Computed values

GaSb [F-43m], in tension along [110], other stresses relaxed
functional: RPBE
true tensile stress (at 1% tensile strain): 0.68 GPa
true tensile stress (at 2.5% tensile strain): 1.65 GPa
true tensile stress (at 5% tensile strain): 3.07 GPa
true tensile stress (at 7.5% tensile strain): 4.24 GPa
true tensile stress (at 10% tensile strain): 5.25 GPa
true tensile stress (at 12.5% tensile strain): 6.06 GPa